## U3Si (I4/mcm), (101) surface, 9.7 Å film
DFT (PBEsol) results
D(E) averaged from about 0.2 eV below to about 0.2 eV above EF: 2.575 states/eV per atom

## Ir2PdSi2 (P4/mbm, no. 127), neutral Ir vacancy, 40-atom cell, from the pure elements
DFT (PBEsol) results
formation energy E_f: 1.24 eV

## Sr3NBi (P63/mmc, no. 194), O-for-N substitution, 1 in 6
DFT (PBEsol) results
remark: doubtful
energy of substitution: -3.34 eV

## BaSrCuSi2O7 (P21, no. 4)
DFT (PBEsol) results
Voigt–Reuss–Hill shear modulus: 41.17 GPa
Hill-averaged Young's modulus: 107.3 GPa
maximum zone-centre phonon frequency ω_max of the modelled cell: 982.9 cm^-1
largest on-site spin moment: 0.616 μB
mixing enthalpy with respect to P-421m Ba2CuSi2O7 and P-421m Sr2CuSi2O7: -0.838 meV/atom
νH: 0.303

## Ag4Al (I4/m, no. 87)
EAM (force field) results
lowest optical phonon frequency at Γ (imaginary shown as negative): 100.8 cm^-1

## Zr6CO2, (10-10) film, about 15 Å thick (on the ordered crystal's own axes)
hybrid DFT (HSE06) results
work function Φ: 3.01 eV

## CsK3Au2Sb2 (Pm, no. 6), neutral Au-on-K antisite (site 3 of 3), 32-atom cell
DFT (r2SCAN) results
average outward displacement of the defect's nearest neighbors: -0.136 Å
displacement d_max of the most displaced host atom: 1.724 Å

## LaPdSn2 (Cmcm, no. 63)
MACE-MPA-0 (machine-learned potential) results
V/N: 25.6 A^3/atom

## In2TeS4 (I4/m, no. 87)
DFT (PBEsol) results
elastic stiffness coefficient c33: 84.70 GPa
elastic stiffness coefficient c44: 8.06 GPa
νH: 0.210
longitudinal acoustic velocity (polycrystalline average): 2.964 km/s
transverse elastic wave velocity in the polycrystal: 1.796 km/s
ΘD (elastic): 201.1 K

## TiNb2Ge6(001) surface (C222, no. 21), 13.5 Å film
HISS results
remark: doubtful: it includes the strain energy of another functional's geometry
surface energy per unit area: 2.26 J m-2

## Ba3Ag2Sn2, (001) film, about 8 Å thick (on the ordered crystal's own axes)
HSEsol results
theoretical bandgap: 0.00 eV

## Na2YInI6 (R3, no. 146)
hybrid DFT (HSE06) results
theoretical widest band gap in the vicinity of the Fermi level: 3.406 eV
theoretical HOMO-LUMO gap: 3.406 eV

## Y2Pt2Bi(100) surface (P4/mbm, no. 127), 11.8 Å film
DFT (r2SCAN) results
D(E) averaged from about 0.2 eV below to about 0.2 eV above EF: 0.407 states/eV per atom

## Ir3Co(100) surface (Imm2, no. 44), 4.0 Å film
HSE12s results
remark: doubtful: it includes the strain energy of another functional's geometry
surface energy per unit area: 2.89 J m-2

## BaLa2S4 (Cmcm), neutral F interstitial, 28-atom cell, from the pure elements
r2SCAN+D4 results
formation energy E_f: -2.18 eV

## Zn8In8PO19 (R3m, no. 160)
mBEEF results
theoretical widest band gap in the vicinity of the Fermi level: 0.237 eV
theoretical HOMO-LUMO gap: 0.000 eV